First-principles data

Task: estimate the PBEsol result for Ag substituting for Ti at the (113) twin boundary in C54 TiSi$_{2}$ (1.4 solute atoms per square nanometre, a-axis shortest, c-axis longest) (remark: not checked against measurements).
Answer: segregation energy from the same sort of site in bulk TiSi2 (negative if bound) (most stable site) -1.52 eV